Calculated properties

We ran MACE-MPA-0+D3(BJ) (machine-learned potential) on BeNaAgSiSe4 (space group I-4) (-2.4% uniaxial strain along [110]) and found that its volume is 21.7 Å³/atom.